DFT results

Calculations on a neutral vacancy on the oxygen sublattice in kanonaite (AlMnO₅Si) with r²SCAN+U yield a change in total cell magnetization due to one vacancy of 0.00 μ_B.
With r²SCAN+U, we obtain for a neutral vacancy on the oxygen sublattice in BaCF₂MnO₃ (space group P6₃/m) a change in total cell magnetization due to one vacancy of 0.00 μ_B.
Calculations on a neutral S vacancy in Sr2Bi2S5 (space group Pnma) with r²SCAN+rVV10 yield a change in total cell magnetization due to one vacancy of 0.00 μ_B.
With r2SCAN, we obtain for a neutral vacancy on the tungsten sublattice in Ru₂SiW (space group P4/mmm) a change in total cell magnetization due to one vacancy of 0.00 μ_B.